In experiments on ZnS (P63mc), a = 3.82, c = 6.238 Å (wurtzite) and the density is 4.09 g/cm³ (wurtzite 2H, X-ray density). Calculations on wurtzite ZnS [P63mc] with DFT-PBE yield a cell length a of 3.846 Å, a cell length c of 6.308 Å, a crystallographic density D_x of 4.005 g/cc and a mean nearest-neighbour (NN) spacing of 2.357 Å.
Experiment gives Cs2TiCl6 (Fm-3m) at ambient pressure a density of 3.28 g/cm³ (298 K). Experiment gives Cs2TiCl6 (K2PtCl6 type (J1_1), Fm-3m) at ambient pressure a = 10.24 Å. With DFT-PBEsol, we obtain for Cs2TiCl6 [Fm-3m] (at 1.5 GPa) a cell length a of 9.871 Å, a crystallographic density D_x of 3.635 g/cc, a mean nearest-neighbour (NN) spacing of 2.591 Å, a shortest center-to-vertex distance in the Cl coordination polyhedron of 2.333 Å, a largest Cl–ligand distance in the first coordination shell of 2.333 Å and a volume change of -8.765 %.